Simulation summary

[HSE06 hybrid DFT] Zn4PS2Br (No. 121): calculated smallest direct gap = 2.71 eV, calculated band gap with SOC = 2.66 eV, density = 4.17 g/cm^3, decomposition energy ΔE_d (compound minus competing phases) = 22 meV per atom
[HSEsol] ZnAlPS (P3m1): atomic volume = 20 Å³/atom
[r2SCAN meta-GGA] KSr15MgAl7Nb8O48 (No. 160): atomic volume = 12 Å³/atom
[r2SCAN+U] FeAlO3 (No. 12): maximum local magnetic moment = 3.73 Bohr magnetons, μ_0M = 0.00 T, min(E_non-FM) − E_FM = -162 meV per magnetic atom; vs measured: FeAlO3 (orthorhombic, Pna21): saturation moment per atom 0.08 μB (powder, approximate, spontaneous magnetization per Fe)
[r2SCAN+rVV10] AgReO4 (No. 88), (114) slab: E_surf = 0.5 J m⁻²
[DFT (PBEsol)] ScW3B4 (No. 38): G = 213 GPa, Young's modulus E = 517 GPa
[r2SCAN meta-GGA] CsZr14Ga4Sn2Si8 (No. 71): heat of formation = -0.8 eV per atom
[r2SCAN meta-GGA] Ni3Pt (No. 194): heat of formation = -0.1 eV per atom